{"formula": "orthorhombic Ta2Sn2ZrGaLiO13", "sg": "#20", "case": "H_i", "xc": "r2SCAN, against HSE06's band edges", "donor transition level below the conduction band minimum [eV]": 0.67, "depth of the defect's deepest level from the nearer band edge [eV]": 0.67, "acceptor level above the VBM [eV]": 4.14, "formation energy of H_i⁺ at the VBM relative to H2 gas [eV]": -2.55}
{"formula": "HfNb9C2P7SBr", "sg": "R3m", "xc": "r2SCAN+D4", "crystal density [g/cm³]": 6.82, "energy above the convex hull of competing phases [meV/atom]": 30, "DOS at the Fermi level [per eV per atom]": 0.23}
{"formula": "trigonal Al2Ga4Ir2Co3(11-20)", "sg": "#164", "case": "non-spin-polarized", "xc": "DFT-PBEsol", "specific surface energy [J/m²]": 1.76}
{"formula": "YHfNbO6", "sg": "P2/c", "xc": "DFT-r2SCAN", "cell volume per atom [A^3/atom]": 11.9}
{"formula": "orthorhombic ordered Mg0.5Zn0.5S(110)", "sg": "#33", "xc": "DFT-r2SCAN", "specific surface energy [J/m²]": 0.54}
{"formula": "monoclinic ZnNi3Cr8", "sg": "#12", "xc": "DFT-r2SCAN", "bulk modulus [GPa]": 132}
{"formula": "hexagonal Al2AuZr6", "sg": "#189", "xc": "r2SCAN+rVV10", "rigidity modulus [GPa]": 54, "modulus of elasticity [GPa]": 141}
{"formula": "tetragonal ReCr4B3", "sg": "#140", "xc": "DFT-r2SCAN", "crystal density [g/cm³]": 8.92, "energy above the convex hull of competing phases [meV/atom]": 108, "E_coh [eV atom⁻¹]": 5.22, "DOS at the Fermi level [per eV per atom]": 0.62}
{"formula": "tetragonal InCd5Cu2S8", "sg": "#111", "xc": "DFT-r2SCAN", "rigidity modulus [GPa]": 17, "modulus of elasticity [GPa]": 47}
{"formula": "trigonal In2Hf3B4", "sg": "#164", "xc": "DFT-r2SCAN", "net spin moment [Bohr magnetons per atom]": 0.00}
{"formula": "orthorhombic MnVB8", "sg": "#18", "xc": "DFT-r2SCAN", "formation enthalpy [eV atom⁻¹]": -0.30}
{"formula": "monoclinic Nb3Ta2Te4(103)", "sg": "#12", "xc": "DFT-r2SCAN", "specific surface energy [J/m²]": 0.42}
{"formula": "cubic BeTc2Mo", "sg": "#225", "xc": "DFT-r2SCAN", "bulk modulus [GPa]": 256}
{"formula": "Mn2Ti3SnO12", "sg": "C2/m", "xc": "r2SCAN+U", "crystal density [g/cm³]": 4.87, "energy above the convex hull of competing phases [meV/atom]": 463}
{"formula": "orthorhombic NbSrO3", "sg": "#63", "xc": "DFT-r2SCAN", "bulk modulus [GPa]": 164}
{"formula": "orthorhombic WTi15O32", "sg": "#69", "xc": "r2SCANh", "remark": "the magnetic order is undecided", "net spin moment [Bohr magnetons per atom]": 0.04}
{"formula": "tetragonal InBeHgCuTe4", "sg": "#82", "xc": "DFT-HSE06", "calculated minimum vertical gap between the valence and conduction bands [eV]": 1.16, "crystal density [g/cm³]": 6.38}
{"formula": "monoclinic ordered Mg0.5Zn0.5GaAlTeSe3", "sg": "#5", "xc": "r2SCAN+rVV10", "cell volume per atom [A^3/atom]": 26.1}
{"formula": "CsKLi2Mn4As4", "sg": "P4mm", "xc": "DFT-r2SCAN", "bulk modulus [GPa]": 23}
{"formula": "Ca3MgSnTe5", "sg": "P63mc", "xc": "r2SCAN+rVV10", "formation enthalpy [eV atom⁻¹]": -1.39}
{"formula": "monoclinic ordered AgAl5Se0.4S7.6", "sg": "#5", "xc": "DFT-HSE06", "cell volume per atom [A^3/atom]": 18.6}
{"formula": "Ga2GeSe2Br2", "sg": "R-3m", "xc": "r2SCAN+rVV10", "formation enthalpy [eV atom⁻¹]": -0.61}
{"formula": "orthorhombic MgBaSe2", "sg": "#62", "xc": "r2SCAN+rVV10", "formation enthalpy [eV atom⁻¹]": -1.92}
{"formula": "Cs2MgSi4Te8", "sg": "I-42m", "xc": "DFT-r2SCAN", "formation enthalpy [eV atom⁻¹]": -0.49}